PBEsol run on VTaC2 (R-3m, rhombohedral) finished: density of states N(E) averaged over approximately E_F ± 0.2 eV = 0.413 states/eV per atom, Fermi velocity averaged over the Fermi surface = 4.880 10⁵ m/s
r²SCAN run on Cu3Ga (P63/mmc, hexagonal) finished: density of states N(E) averaged over approximately E_F ± 0.2 eV = 0.283 states/eV per atom
PBE run on Pt2GeSi (Pmn21), (010) surface, 11.6 Å film finished: density of states N(E) averaged over approximately E_F ± 0.2 eV = 0.293 states/eV per atom
PBE run on 3C-silver (001), 16.2 Å slab finished: density of states N(E) averaged over approximately E_F ± 0.2 eV = 0.255 states/eV per atom
PBEsol run on HfTiN (100) (Pmn21, orthorhombic), 7.8 Å slab finished: density of states N(E) averaged over approximately E_F ± 0.2 eV = 0.816 states/eV per atom
LDA run on hcp lead (0001), 11.7 Å slab finished: density of states N(E) averaged over approximately E_F ± 0.2 eV = 0.583 states/eV per atom
r²SCAN run on Sr2CuO4, (001) film, about 12 Å thick (on the ordered crystal's own axes), with Pb for the outermost Sr (remark: doubtful) finished: density of states N(E) averaged over approximately E_F ± 0.2 eV = 0.290 states/eV per atom
PBE run on Hf2Cd (001) (I4/mmm, tetragonal), 6.9 Å slab finished: density of states N(E) averaged over approximately E_F ± 0.2 eV = 2.054 states/eV per atom
r²SCAN run on Mo3B2 (100) (P4/mbm, tetragonal), 9.0 Å slab finished: density of states N(E) averaged over approximately E_F ± 0.2 eV = 0.431 states/eV per atom
PBEsol run on RuNiAl3 (I4mm), (100) surface, 6.1 Å film finished: density of states N(E) averaged over approximately E_F ± 0.2 eV = 0.513 states/eV per atom
PBEsol run on Janus PtSSe (P3m1) (remark: doubtful) finished: density of states N(E) averaged over approximately E_F ± 0.2 eV = 0.163 states/eV per atom
r²SCAN run on MoCrSi2 (001) (P21, monoclinic), 14.1 Å slab finished: density of states N(E) averaged over approximately E_F ± 0.2 eV = 0.766 states/eV per atom